Simulation summary

r2SCAN+rVV10 gives tricarbonyl(1,3-cyclohexadiene)ruthenium adsorbed on a full inhibitor layer of acetylacetone (enol) (bound by Hacac → C5H7O2* + ½ H2; 2.5 per nm²), less one molecule per cell, on bare Ru(0001) surface (surface cell area 1.57 nm²) a shortest adsorbate–surface C–Ru distance (C of the adsorbate, Ru of the surface) of 1.99 Å, a precursor Ru height above the top non-hydrogen atom of the undisturbed layer of -0.4 Å and a net Bader charge of the adsorbed molecule of -1.65 e.